Computed values

According to r2SCAN + SOC, monoclinic C₁₁H₁₂F₂O₄ (C2) has a r2SCAN gap with the coupling of 4.09 eV.

According to r2SCAN, rhombohedral IrLaNi₂ (R3̄m) has a field gradient Vzz (La) of -12.7 ×10²¹ V/m², a field gradient's asymmetry (La) of 0.00, a quadrupole coupling size (La) of 63.1 MHz, a highest NQR line (La) of 13.5 MHz, a field gradient Vzz (Ni) of -0.58 ×10²¹ V/m² and a field gradient's asymmetry (Ni) of 0.00.

At the r2SCAN level, orthorhombic N₂TaZr₃ (Cmcm) shows a states at the Fermi level per eV per atom of its element (Zr 4d) of 0.45, a states at the Fermi level per eV per atom of its element (Ta 5d) of 0.51 and a states at the Fermi level per eV per atom of its element (N 2p) of 0.087.

According to r2SCAN, orthorhombic CoMgNi (Amm2) has an elastic constant (C11) of 241 GPa, an elastic constant (C12) of 78.9 GPa, an elastic constant (C13) of 70.0 GPa, an elastic constant (C22) of 227 GPa, an elastic constant (C23) of 82.4 GPa and an elastic constant (C33) of 218 GPa.

According to r2SCAN, tetragonal Ga₃Zr (I4/mmm) has a formation energy of -0.51 eV per atom.

According to r2SCAN+U shifted to the HSE06 gap, double perovskite CoLa₂O₆Ru has a refractive index at 589 nm (at 6° from a) of 2.39, a refractive index at 589 nm (along b) of 2.46 and a refractive index at 589 nm (nearly perpendicular to the ab plane) of 2.51.

At the r2SCAN level, monoclinic Ag₂F₈GaSr (P2/m) shows a mean Bader basin volume (Ag) of 17.4 Å³, a mean Bader basin volume (Sr) of 17.0 Å³, a mean Bader basin volume (Ga) of 6.6 Å³ and a mean Bader basin volume (F) of 13.8 Å³.

According to r2SCAN, orthorhombic AlB₄Lu (Pbam) has a field gradient Vzz (Lu) of -3.81 ×10²¹ V/m², a field gradient's asymmetry (Lu) of 0.59, a quadrupole coupling size (Lu) of 321 MHz, a highest NQR line (Lu) of 66.3 MHz, a field gradient Vzz (Al) of 0.74 ×10²¹ V/m² and a field gradient's asymmetry (Al) of 0.12.